Computed values

formula, symmetry, theory, remark, energy of mixing from InGaAsBi and InGaAsSb in the R3m structure [meV/atom]
In₂Ga₂As₂BiSb, "Pm, No. 6", PET-OMat-S (machine-learned potential), -, 1.453
In₄Ga₄As₄BiSb₃, "R3m, No. 160", HSEsol, doubtful: it includes the strain energy of another functional's geometry, 3.636
In4Ga4As4Bi3Sb, R3m, LDA+SOC, doubtful: it includes the strain energy of another functional's geometry, 2.513